Simulation summary

Calculations on Fm-3m Ar(100) on I-42d CuInS2(101) with r²SCAN+rVV10 yield a work of separation of 0.116 J/m², a shortest distance across of 3.36 Å and an interface dipole of -0.276 eV.
With r²SCAN+rVV10, we obtain for hexagonal Sc<sub>2</sub>O<sub>2</sub>S(0001) grown on cubic Rb<sub>2</sub>Se(111) a work of separation of 0.325 J/m², a shortest distance across of 2.71 Å and an interface dipole of 2.02 eV.
With r²SCAN+rVV10, we obtain for Pb(001) bonded to Ti<sub>2</sub>N(111) a work of separation of 1.49 J/m², a work of adhesion (at most twice the metal's surface energy) of 0.933 J/m², a contact angle of 0 degrees and a spacing of 2.45 Å.
In experiments on Ca2Nb2O7 (phase not stated), the band gap is 4.3 eV (powder). Calculations on pyrochlore Ca<sub>2</sub>Nb<sub>2</sub>O<sub>7</sub> with HSE06 with spin-orbit coupling yield a calculated band gap of 2.9 eV.
Calculations on marcasite-type CuSe<sub>2</sub>(101) grown on tetragonal CdZnTe<sub>2</sub>(001) [zincblende (100)] with r²SCAN+rVV10 yield a shortest distance across of 2.55 Å and an interface dipole of 0.102 eV.
Calculations on a stannite Ag<sub>2</sub>ZnSnS<sub>4</sub>(001)/orthorhombic Sb<sub>2</sub>S<sub>3</sub>(100) stack with r²SCAN+rVV10 with HSE06 band edges yield a valence offset (film less substrate) of 0.743 eV and a conduction offset (film less substrate) of 0.283 eV.
Calculations on orthorhombic SrRuO<sub>3</sub>(010) grown on TiO<sub>2</sub>(112) (I4<sub>1</sub>/amd) with r²SCAN+rVV10 yield a shortest distance across of 1.95 Å and an interface dipole of -0.742 eV.
With r²SCAN+rVV10, we obtain for Fm-3m ScSe(100) on I-42m Ag2ZnSnS4(001) a shortest distance across of 2.33 Å and an interface dipole of -1.78 eV.
With r²SCAN+rVV10 with HSE06 band edges, we obtain for a film of C15 LuIr<sub>2</sub>(110) on ferroelectric orthorhombic ZrO<sub>2</sub>(110), fit 2 (remark: this method failed a lab check: a barrier's change between two metals on one substrate) an electron barrier of 1.58 eV and a hole barrier of 3.93 eV.
With r²SCAN+rVV10, we obtain for zircon-type TbVO<sub>4</sub>(100) grown on hexagonal MoTe<sub>2</sub>(0001) a work of separation of 0.379 J/m², a shortest distance across of 3.12 Å and an interface dipole of 0.254 eV.
Calculations on stannite Ag<sub>2</sub>ZnSnS<sub>4</sub>(001) grown on orthorhombic perovskite NaMgF<sub>3</sub>(010) with r²SCAN+rVV10 yield a work of separation of 0.506 J/m², a shortest distance across of 2.39 Å and an interface dipole of 0.144 eV.
With r2SCAN, we obtain for IrTa on amorphous HfSiO4 (remark: a learned potential made the glass) a work function of the parted electrode of 4.01 eV and a unrelaxed work of separation of 2.19 J/m².